According to PBEsol, VMn2 in I4/mmm has a bulk modulus B of 275 GPa.
At the EAM (force field) level, Ti2WCu6 in No. 191 shows a bulk modulus B of 125 GPa.
According to PBEsol, ZrTiNbAu in No. 99 has a bulk modulus B of 146 GPa.
At the SevenNet-0 (machine-learned potential) level, Be2Zn3Se4Te in No. 160 shows a bulk modulus B of 63 GPa.
According to PET-OMat-S (machine-learned potential), Nb6MoZn in No. 139 has a bulk modulus B of 165 GPa.
According to HSE06, Ta3V2W in No. 65 has a bulk modulus B of 221 GPa.
At the PBEsol level, Ti4WIr3 in I4/mmm shows a bulk modulus B of 240 GPa.
According to MACE-MPA-0 (machine-learned potential), MgInAlO4 in No. 160 has a bulk modulus B of 154 GPa.
According to PET-OMat-S+D3(BJ) (machine-learned potential), Al3GaTe2SeS in Cm has a bulk modulus B of 26 GPa.
According to SevenNet-l3i5 (machine-learned potential), ZrTiPd in No. 123 has a bulk modulus B of 135 GPa.
According to PET-OMat-S (machine-learned potential), Zr2VIn3 in No. 166 has a bulk modulus B of 84 GPa.
According to PBEsol, MgYAu2Zn2 in No. 164 has a bulk modulus B of 94 GPa.
According to PET-OMat-S (machine-learned potential), MgIn2ZrN4 in I-42m has a bulk modulus B of 120 GPa.
At the PBEsol level, SrHSI in No. 186 shows a bulk modulus B of 21 GPa.
At the r2SCAN level, Au2AlAsS4 in P1 (remark: doubtful: it relaxed to a cell whose proportions differ from the given one's by over 8%) shows a bulk modulus B of 20 GPa.
At the MACE-MPA-0 (machine-learned potential) level, MgAgZn2 in No. 65 shows a bulk modulus B of 56 GPa.